Nb3W5 (Im-3m), (211) surface | r2SCAN meta-GGA | surface energy: 3.38 J m⁻²
CrGe3Pr (#194), (11-20) surface plane | r2SCAN meta-GGA | surface energy: 1.12 J m⁻²
PbSn3 (#115), (1 0 3) surface plane | r²SCAN+rVV10 | surface energy: 0.64 J m⁻²
BiLiO6Si2 (#15), (1 1 0) surface plane | r2SCAN meta-GGA | surface energy: 0.56 J m⁻²
CdCoIn2 (#136), (1 1 1) surface plane, no spin | RPBE | surface energy: 0.63 J m⁻²
Ba2F10Mg3 (#12), (0 0 1) surface plane | r2SCAN meta-GGA | surface energy: 0.75 J m⁻²
Pt4Rh5 (#139), (1 1 0) surface plane | r2SCAN meta-GGA | surface energy: 2.31 J m⁻²
TiNbGa (P63/mmc), (0001) surface | r2SCAN meta-GGA | surface energy: 2.30 J m⁻²